## PbGe7 [I-42m]
r²SCAN+rVV10+SOC results
density of states within about 0.2 eV of the Fermi level: 0.023 states/eV per atom

## MgAgZn₂ [I4/mmm]
LDA results
volume: 15.0 Å³/atom

## Cd₂Zn₄S₅Se [R3m]
vdW-DF-cx results
hole mass (harmonic mean over directions): 0.394 m_e

## Ca₆Mg₂C [Fm-3m]
r2SCAN results
remark: doubtful
density of states within about 0.2 eV of the Fermi level: 0.862 states/eV per atom